## GaCaSrGe [Amm2]
r2SCAN results
real part of the dielectric constant at a wavelength of 633 nm: 8.7
Im(ε) at 633 nm: 18

## Ga7Ni16Zr6 [Fm-3m]
r2SCAN results
real part of the dielectric constant at a wavelength of 633 nm: -6.1
Im(ε) at 633 nm: 25

## In3AgPd2Mg3 [P-62m]
r2SCAN results
real part of the dielectric constant at a wavelength of 633 nm: -14
Im(ε) at 633 nm: 11

## GaAg4Y5 [P4/mmm]
r2SCAN results
real part of the dielectric constant at a wavelength of 633 nm: -3.4
Im(ε) at 633 nm: 12

## Ga7AuCa2 [P4mm]
r2SCAN results
real part of the dielectric constant at a wavelength of 633 nm: -2.6
Im(ε) at 633 nm: 31

## CoIr2Ga4 [R-3m]
r2SCAN results
real part of the dielectric constant at a wavelength of 633 nm: -5.1
Im(ε) at 633 nm: 14

## Rh4RuHf5 [P4/mmm]
r2SCAN results
real part of the dielectric constant at a wavelength of 633 nm: -2.4
Im(ε) at 633 nm: 8.8

## Zr2Sc3Si3 [P6_3/mcm]
r2SCAN results
real part of the dielectric constant at a wavelength of 633 nm: 4.8
Im(ε) at 633 nm: 18

## Ga5Ba2Ge3 [P-4m2]
r2SCAN results
real part of the dielectric constant at a wavelength of 633 nm: 0.78
Im(ε) at 633 nm: 25

## Sr2MgIn [Fm-3m]
r2SCAN results
real part of the dielectric constant at a wavelength of 633 nm: -6.4
Im(ε) at 633 nm: 18

## Al6PdRu5 [Immm]
r2SCAN results
real part of the dielectric constant at a wavelength of 633 nm: 1.2
Im(ε) at 633 nm: 7.2

## Sc2AuAl3 [R-3m]
r2SCAN results
real part of the dielectric constant at a wavelength of 633 nm: -4.5
Im(ε) at 633 nm: 18

## PtSr2Si2 [C2/m]
r2SCAN results
real part of the dielectric constant at a wavelength of 633 nm: 3.3
Im(ε) at 633 nm: 8.2

## Zn3Ba2 [Cmcm]
r2SCAN results
real part of the dielectric constant at a wavelength of 633 nm: -11
Im(ε) at 633 nm: 7.7

## Y4ScRh5 [P4/mmm]
r2SCAN results
real part of the dielectric constant at a wavelength of 633 nm: -4.7
Im(ε) at 633 nm: 9.3

## Pd2Ca8Sb [C2/m]
r2SCAN results
real part of the dielectric constant at a wavelength of 633 nm: -5.5
Im(ε) at 633 nm: 8.6

## PuCr2CuO8 [Cmmm]
r²SCAN+U results
real part of the dielectric constant at a wavelength of 633 nm: 6.4
Im(ε) at 633 nm: 4.3

## IrLa2Ca2 [P4/mmm]
r2SCAN results
real part of the dielectric constant at a wavelength of 633 nm: -3.1
Im(ε) at 633 nm: 17

## CeHf2N4 [Cmcm]
r2SCAN results
real part of the dielectric constant at a wavelength of 633 nm: 12
Im(ε) at 633 nm: 14

## Ga3PtSc2YGe2 [Amm2]
r2SCAN results
real part of the dielectric constant at a wavelength of 633 nm: 8.2
Im(ε) at 633 nm: 22

## GaY6Se2S3 [C2/m]
r2SCAN results
real part of the dielectric constant at a wavelength of 633 nm: 0.20
Im(ε) at 633 nm: 7.9

## RuNiMnSi [F-43m]
r2SCAN results
real part of the dielectric constant at a wavelength of 633 nm: 9.9
Im(ε) at 633 nm: 21

## Nb3GeC [Cmcm]
r2SCAN results
real part of the dielectric constant at a wavelength of 633 nm: 0.57
Im(ε) at 633 nm: 24

## Sc4AlC2Bi [P-6m2]
r2SCAN results
real part of the dielectric constant at a wavelength of 633 nm: 0.00
Im(ε) at 633 nm: 14